First-principles data

Calculations on a C atom (in C2F3O2; bonded to 2 O and C) of the adsorbed product of the step OH* + CF3COOH → O2CCF3* + H2O on ZrO2(-111) (monoclinic, hydroxylated, bridging OH at 4.5 nm⁻²) (adsorbed at an areal density of 0.75/nm²) with r²SCAN ΔSCF on r²SCAN+rVV10 geometries (remark: not checked against measurements; the product may have lower forms) yield an initial-state part of the C 1s shift (relative to C bonded to 2 O and C in gaseous CF3COOH) of -0.58 eV.